Simulation summary

compound & space group & system & functional & remark & result \\
\hline
Mo & Im$\bar{3}$m & under uniaxial tension along [100], all other stress components relaxed & DFT (r2SCAN) & - & stiffness of the softest long-wavelength acoustic wave (at 12.5% tensile strain) 10.4 GPa \\
Si$_3$N$_4$ & P6$_3$/m & β-Si$_3$N$_4$ structure, uniaxial strain perpendicular to (0001), in-plane lattice parameters fixed & DFT (r2SCAN) & - & stiffness of the softest long-wavelength acoustic wave (at 21% tensile strain) 52.3 GPa \\
RuAl & Pm-3m & in uniaxial strain normal to (100), lateral lattice held & DFT (r2SCAN) & run without spin, though a magnetic state lies lower at the highest stress & stiffness of the softest long-wavelength acoustic wave (at 12% tensile strain) 63.1 GPa; stiffness of the softest long-wavelength acoustic wave (at 15% tensile strain) 54.6 GPa \\
CoSi2 & Fm-3m & fluorite-type structure, under a constant hydrostatic tension of 2 GPa, in tension along [100], other stresses relaxed, stress and strain counted from the hydrostatic state & DFT (r2SCAN) & run without spin, though a magnetic state lies lower at the highest stress & stiffness of the softest long-wavelength acoustic wave (at 12.5% tensile strain) 18.4 GPa \\
GaAs & F$\bar{4}$3m & under uniaxial compression along [100], all other stress components relaxed & DFT (r2SCAN) & - & stiffness of the softest long-wavelength acoustic wave (at 18% compressive strain) 9.3 GPa \\
TaLiO$_3$ & R3c & LiNbO3-type structure, in hydrostatic tension & DFT (r2SCAN) & - & stiffness of the softest long-wavelength acoustic wave (at 4.5% mean linear strain) 4.6 GPa \\
MoSi$_2$ & I4/mmm & C11b phase, tensile loading in the [001] direction with the other stresses relaxed, hydrostatic pressure fixed at 8 GPa, stress and strain measured from the hydrostatically loaded state & DFT (r2SCAN) & past the first instability in r2SCAN & stiffness of the softest long-wavelength acoustic wave (at 12.5% tensile strain) 85.8 GPa; stiffness of the softest long-wavelength acoustic wave (at 15% tensile strain) 60.3 GPa; stiffness of the softest long-wavelength acoustic wave (at 17.5% tensile strain) 31.9 GPa \\
W & Im$\bar{3}$m & sheared along [11$\bar{1}$] on (112), cell otherwise free to relax & DFT (r2SCAN) & past the first instability in r2SCAN & stiffness of the softest long-wavelength acoustic wave (at 31.5% shear strain) -11.6 GPa \\
NiAl & Pm-3m & in hydrostatic tension & DFT (r2SCAN) & past the first instability in r2SCAN & stiffness of the softest long-wavelength acoustic wave (at 10% mean linear strain) 13.6 GPa; stiffness of the softest long-wavelength acoustic wave (at 12% mean linear strain) 13.3 GPa \\
Ge & Fd$\bar{3}$m & under uniaxial tension along [111], all other stress components relaxed & DFT (r2SCAN) & - & stiffness of the softest long-wavelength acoustic wave (at 15% tensile strain) 18.8 GPa \\
AlN & P6$_3$mc & wurtzite phase, tensile loading along [2$\bar{1}$$\bar{1}$0] at a fixed pressure of −2 GPa, remaining stresses relaxed, stress and strain measured from the hydrostatically loaded crystal & DFT (r2SCAN) & - & stiffness of the softest long-wavelength acoustic wave (at 17.5% tensile strain) 18.9 GPa \\
TiN & Fm$\bar{3}$m & (111) biaxial tension, equal in-plane strains, zero out-of-plane normal stress & DFT (r2SCAN) & past the first instability in r2SCAN & stiffness of the softest long-wavelength acoustic wave (at 10% biaxial strain) 70.1 GPa; stiffness of the softest long-wavelength acoustic wave (at 16% biaxial strain) -4.6 GPa \\
Ga$_2$O$_3$ & C2/m & β-gallia type, b < c < a setting, β = 104°, biaxially strained with ε$_{xx}$ = ε$_{yy}$ ≥ 0 and σ$_{zz}$ = 0, z normal to (100) & DFT (r2SCAN) & - & stiffness of the softest long-wavelength acoustic wave (at 4% biaxial strain) 42.3 GPa; stiffness of the softest long-wavelength acoustic wave (at 6% biaxial strain) 27.6 GPa \\
NbLiO$_3$ & R3c & isostructural with LiNbO$_3$, stretched biaxially to equal strains in the (0001) plane, thickness free to change & DFT (r2SCAN) & past the first instability in r2SCAN & stiffness of the softest long-wavelength acoustic wave (at 6% biaxial strain) -7.2 GPa; stiffness of the softest long-wavelength acoustic wave (at 8% biaxial strain) -128.5 GPa \\
Au & Fm$\bar{3}$m & sheared along [$\bar{1}$$\bar{1}$2] on (111), cell otherwise free to relax & DFT (r2SCAN) & - & stiffness of the softest long-wavelength acoustic wave (at 7% shear strain) 1.8 GPa \\
WSi$_2$ & I4/mmm & C11b crystal, stretched in the [100] direction, cell otherwise free to relax & DFT (r2SCAN) & - & stiffness of the softest long-wavelength acoustic wave (at 10% tensile strain) 115.6 GPa; stiffness of the softest long-wavelength acoustic wave (at 12.5% tensile strain) 93.4 GPa \\
TaN & P$\bar{6}$m2 & isostructural with WC, stretched biaxially to equal strains in the (0001) plane, thickness free to change & DFT (r2SCAN) & past the first instability in r2SCAN & stiffness of the softest long-wavelength acoustic wave (at 16% biaxial strain) 26.8 GPa \\
AlAs & F$\bar{4}$3m & under uniaxial tension along [110], all other stress components relaxed & DFT (r2SCAN) & - & stiffness of the softest long-wavelength acoustic wave (at 22.5% tensile strain) 6.3 GPa \\
SiO$_2$ & P3$_1$21 & α-quartz phase, sheared on the (11$\bar{2}$0) plane in the [0001] direction, remaining stresses relaxed to zero & DFT (r2SCAN) & the indices depend on the axes' setting, which may be turned 180° about c from the usual one & stiffness of the softest long-wavelength acoustic wave (at 9.6% shear strain) 2.0 GPa \\
InP & F$\bar{4}$3m & under uniaxial tension along [111], all other stress components relaxed & DFT (r2SCAN) & - & stiffness of the softest long-wavelength acoustic wave (at 15% tensile strain) 13.8 GPa \\
Ir & Fm$\bar{3}$m & sheared along [100] on (001), cell otherwise free to relax & DFT (r2SCAN) & past the first instability in r2SCAN & stiffness of the softest long-wavelength acoustic wave (at 12.2% shear strain) 37.5 GPa \\
GaN & P6$_3$mc & wurtzite phase, sheared on the (0001) plane in the [1$\bar{1}$00] direction at a fixed pressure of −2 GPa, remaining stresses relaxed, stress and strain measured from the hydrostatically loaded crystal & DFT (r2SCAN) & - & stiffness of the softest long-wavelength acoustic wave (at 31.5% shear strain) 17.4 GPa \\
Ru & P6$_3$/mmc & constant hydrostatic P = 4 GPa, tension ∥ [0001], other σ$_{ij}$ relaxed, σ and ε referenced to the state under P alone & DFT (r2SCAN) & past the first instability in r2SCAN & stiffness of the softest long-wavelength acoustic wave (at 10% tensile strain) 101.3 GPa; stiffness of the softest long-wavelength acoustic wave (at 15% tensile strain) 36.8 GPa \\
HfO2 & P21/c & baddeleyite structure, axes a < b < c, β = 100°, in compression along [100], other stresses relaxed & DFT (r2SCAN) & - & stiffness of the softest long-wavelength acoustic wave (at 10% compressive strain) 34.6 GPa \\